At the r²SCAN level, Ag$_{5}$Pt$_{3}$Ta [Imm2, No. 44] shows a DOS within ~0.4 eV of E$_{F}$ of 0.454 states/eV per atom. At the r²SCAN level, a B$_{\mathrm{N}}$ center in C$_{3}$Hf$_{4}$MoN$_{2}$ [R$\bar{3}$m, No. 166] (sublattice concentration 1/6) shows a DOS within ~0.4 eV of E$_{F}$ of 0.241 states/eV per atom. At the GGA-PBEsol level, the (010) facet of O$_{4}$TiV [Imm2, No. 44] (film thickness 5.6 Å) shows a magnetization M of 0.14 Bohr magnetons per atom. At the r²SCAN level, a P$_{\mathrm{C}}$ center (site 5 of 5) in C$_{5}$GeSi$_{6}$ [Pm, No. 6] (x_P = 5%) shows a DOS within ~0.4 eV of E$_{F}$ of 0.103 states/eV per atom.